optB88-vdW run on TiNb2Ga4 in I4/mmm, (101) surface, 12.6 Å film finished: work function φ = 4.7 eV
HISS run on Au6Ag2Ge (gold silver germanide) in Cmmm, (010) slab, 7.0 Å film finished: work function φ = 4.9 eV
DFT-HSE06 run on Mg4ZnGa in P4/mmm, (110) surface, 9.2 Å film finished: work function φ = 3.9 eV
optPBE-vdW run on AgCuAl3 intermetallic in P-3m1, (11-20) slab, 8.4 Å film finished: work function φ = 4.6 eV
rev-vdW-DF2 run on NbBSe in R-3m, ultrathin sheet, 1 layer (remark: doubtful) finished: work function φ = 5.2 eV
SOGGA run on Y3Zn2Ga in P-3m1, (11-20) surface, 10.0 Å film finished: work function φ = 3.5 eV
HSEsol run on Sc6Ag5Sn intermetallic, (001)-oriented film, about 7 Å thick ({110} on the underlying cubic axes), with Mg for the outermost Ag finished: work function φ = 4.2 eV
DFT-r2SCAN run on AgZnTe2 (silver zinc telluride) in I-42d, (110) slab, 6.6 Å film finished: work function φ = 5.7 eV